Compound & Space group & Case & Theory & Remark & Result \\
\hline
delta-NW & - & Pt as a dilute alloying solute & r²SCAN & it replaces W & E$_{sol}$ at the solubility limit 1.70 eV; solute-induced volume change 4.3 Å³ per solute atom \\
Ir$_2$Si & Pnma & P as a dilute alloying solute & r²SCAN & it replaces Si & E$_{sol}$ at the solubility limit 0.76 eV; solute-induced volume change 0.3 Å³ per solute atom \\
HfMnSb$_2$ & P$\bar{3}$m1 & Si as a dilute alloying solute & r²SCAN & it replaces Sb & E$_{sol}$ at the solubility limit 1.20 eV; solute-induced volume change -10.3 Å³ per solute atom \\
Heusler Co2FeGe & Fm-3m & dilute Ag solute & r²SCAN & it replaces Fe & E$_{sol}$ at the solubility limit 1.33 eV; solute-induced volume change 2.3 Å³ per solute atom \\
famatinite-type AsCu$_3$Se$_4$ & - & Au as a dilute alloying solute & r²SCAN & it replaces As & E$_{sol}$ at the solubility limit 0.45 eV; solute-induced volume change -1.3 Å³ per solute atom \\
CW$_2$ & Pbcn & dilute Ta substitutional on W (TaW) & r²SCAN & - & E$_{sol}$ at the solubility limit -0.15 eV; solute-induced volume change 1.7 Å³ per solute atom \\
α-SnO & P4/nmm & dilute Nb solute on Sn's site & r²SCAN+rVV10 & - & E$_{sol}$ at the solubility limit 3.49 eV; solute-induced volume change -7.2 Å³ per solute atom; strongest solute–vacancy binding energy among neighboring sites 1.78 eV \\
L12 CrPt3 & Pm-3m & dilute Hf solute & r²SCAN & it replaces Cr & E$_{sol}$ at the solubility limit 0.16 eV; solute-induced volume change 6.1 Å³ per solute atom \\
ZrAl3-type MnPd$_3$ & - & Fe as a dilute alloying solute & r²SCAN & it replaces Mn & E$_{sol}$ at the solubility limit 0.08 eV; solute-induced volume change -2.0 Å³ per solute atom; impurity moment μ$_{imp}$ 3.6 Bohr magnetons \\
BaGe$_2$Ru$_2$ & Fddd & Mg as a dilute alloying solute & r²SCAN & it replaces Ba & E$_{sol}$ at the solubility limit 1.30 eV; solute-induced volume change -8.3 Å³ per solute atom \\
B$_3$Nb$_2$ & Cmcm & Al as a dilute alloying solute & r²SCAN & it replaces Nb & E$_{sol}$ at the solubility limit 0.77 eV; solute-induced volume change -2.8 Å³ per solute atom \\
rock-salt HfN & Fm$\bar{3}$m & Se as a dilute alloying solute & r²SCAN & it replaces N & E$_{sol}$ at the solubility limit 4.10 eV; solute-induced volume change 15.6 Å³ per solute atom \\
fct FePt & - & Si as a dilute alloying solute & r²SCAN & it replaces Fe & E$_{sol}$ at the solubility limit 0.19 eV; solute-induced volume change 0.6 Å³ per solute atom \\
CGdRu$_2$Si & Cmcm & Cu as a dilute alloying solute & r²SCAN & it replaces Ru & E$_{sol}$ at the solubility limit 0.38 eV; solute-induced volume change -1.5 Å³ per solute atom \\
DyGa$_3$Ni$_2$ & P6/mmm & Mo as a dilute alloying solute & r²SCAN & it replaces Ga; 4f moments left out & E$_{sol}$ at the solubility limit 1.08 eV; solute-induced volume change 3.7 Å³ per solute atom; impurity moment μ$_{imp}$ 0.6 Bohr magnetons \\
Ge$_6$Mn$_6$Zr & P6/mmm & Hf as a dilute alloying solute & r²SCAN & it replaces Zr & E$_{sol}$ at the solubility limit 0.04 eV; solute-induced volume change -1.2 Å³ per solute atom \\